## Sc3Ni7Si4 (space group C2/m)
r2SCAN results
shear modulus: 77 GPa
elastic modulus (E): 200 GPa

## η-MgZn₂(101̄0) (space group P6₃/mmc)
RPBE results
remark: on (10−10), O next to Mg, H to Zn
dissociative adsorption barrier of gas-phase H₂O (RPBE): 0.14 eV
activation barrier Ea for H₂O(ads) dissociation calculated with the RPBE functional: 0.63 eV
RPBE transition-state energy for H₂O dissociation: 0.14 eV
E_ads(dissociated H₂O, adjacent fragments, RPBE): -1.14 eV

## monoclinic ordered BeSnAs₁.₅P₀.₅(101) (space group C2)
r2SCAN results
E_surf: 0.89 J m-2

## SmZnGa (space group P63/mmc)
r2SCAN results
formation enthalpy: -0.65 eV/atom

## Ba3Sc(BO3)3 (space group R-3)
r2SCAN results
net spin moment: 0.00 μB per atom

## orthorhombic Nd₃FeO₆ (space group Cmc2₁)
HSE06 results
remark: 4f moments left out; the magnetic order is undecided
net spin moment: 0.50 μB per atom

## cubic Ca₃Ru₄Ga₄ (space group I4̄3m)
r2SCAN results
bulk modulus K: 98 GPa

## cubic ZrAgIn (space group F4̄3m)
r2SCAN results
net spin moment: 0.00 μB per atom